Compound & Symmetry & Functional & Computed smallest direct gap [eV] \\
\hline
B$_{2}$AsSb & P$\bar{4}$m2, #115 & DD-r²SCANH & 1.472 \\